tungsten indium oxide (WInO4) (P2_1/c, No. 14), (001) surface plane, 10.6 Å thick by HSE06 -> electron affinity 4.38 eV
CdSiPAs(010) surface (Cc, No. 9), 8.1 Å thick by r2SCAN -> electron affinity 4.34 eV
magnesium cadmium sulfide (MgCd4S5) (R3m, No. 160), (11-20) surface plane, 8.2 Å thick by r2SCAN -> electron affinity 3.99 eV
SnGe5 (P21/m), (010) surface, 8.2 Å film, hydrogen-capped by PBEsol -> electron affinity 3.62 eV
copper(II) niobate (CuNb2O6) (P-1, No. 2), (100) surface plane, 7.3 Å thick by PBEsol (remark: not the ground state) -> electron affinity 5.70 eV
ZnO2 (Pa-3), (110) surface, 8.6 Å film by PBEsol+U -> electron affinity 3.93 eV
strontium tin fluoride (SrSnF6) (Fm-3m, No. 225), (001) surface plane, 13.1 Å thick by PBEsol+D3(BJ) -> electron affinity 3.99 eV
ZrBrCl (R3m, No. 160), isolated sheet, number of layers: 3 by LDA (remark: doubtful) -> electron affinity 4.05 eV
indium aluminum arsenide (InAl3As4) (P3m1, No. 156), (11-20) surface plane, 8.2 Å thick by PBEsol -> electron affinity 3.85 eV
strontium beryllium nitride (SrBe2N2) (I4/mcm, No. 140), (100) surface plane, 11.2 Å thick by PBEsol -> electron affinity 3.09 eV
lithium metagallate (LiGaO2) (I-42d, No. 122), (110) surface plane, 9.5 Å thick by WC -> electron affinity 3.52 eV
Pb3MgS2Se2(11-20) surface (R3m, No. 160), 4.1 Å thick by r2SCAN -> electron affinity 2.73 eV
BiMnSe2Br(010) surface (Pnma, No. 62), 8.0 Å thick by r2SCAN+rVV10 (remark: not the ground state) -> electron affinity 3.96 eV
ZnCd3Se3Te(010) surface (Cm, No. 8), 6.4 Å thick by HSE06 -> electron affinity 3.61 eV
gamma-TeO2 (P212121), (100) surface, 8.6 Å film by r2SCAN+D4 -> electron affinity 3.81 eV
Al3InP2Sb2(11-20) surface (P3m1, No. 156), 4.2 Å thick by HISS+SOC -> electron affinity 3.50 eV
MoWS3Se (Pmn2_1, No. 31), isolated sheet, thickness 1 layer by LDA (remark: doubtful) -> electron affinity 4.30 eV
PbCdSnS3 (P3m1), (11-20) surface, 6.0 Å film by r2SCAN -> electron affinity 4.19 eV
indium gallium telluride (InGaTe2), isolated sheet by r2SCAN+rVV10 (remark: doubtful) -> electron affinity 3.99 eV
InSeF (C2/m, No. 12), isolated sheet, number of layers: 2 by r2SCAN+D3(BJ) -> electron affinity 4.41 eV
Mo3S5Te, isolated sheet by LDA (remark: doubtful) -> electron affinity 3.73 eV
Li2ZnSiS4 (I-4), (100) surface, 11.1 Å film by HISS -> electron affinity 3.03 eV
cadmium monosulfide (CdS) (P4_2/mnm, No. 136), (100) surface plane, 10.6 Å thick by LDA -> electron affinity 4.83 eV; vs observed: CdS (P63mc): electron affinity 4.5 eV
B3P2As (P3m1), (11-20) surface, 6.5 Å film by r2SCAN -> electron affinity 4.96 eV
GaAl2AsSb2 (Cm), (010) surface, 4.2 Å film by WC -> electron affinity 3.73 eV
Mg2Zn3S4Se (I-4m2), (100) surface, 3.9 Å film by HSE06 -> electron affinity 3.00 eV
Bi2Sb2S3Te3 (Pm), sheet, 1 layer by r2SCAN+D3(BJ)+SOC -> electron affinity 4.94 eV
titanium tin sulfide (TiSn2S6), isolated sheet by LDA -> electron affinity 6.53 eV
H3OBr, sheet by r2SCAN+D3(BJ)-ATM (remark: doubtful) -> electron affinity 2.07 eV
Al2AsSb(11-20) surface (P3m1, No. 156), 8.3 Å thick by HSE12 -> electron affinity 3.55 eV
rubidium magnesium antimonide (RbMgSb) (P4/nmm, No. 129), (100) surface plane, 21.8 Å thick by r2SCAN+D3(BJ) -> electron affinity 2.17 eV
thallous triiodide (TlI3) (Pnma, No. 62), (001) surface plane, 9.6 Å thick by HSE12s -> electron affinity 4.14 eV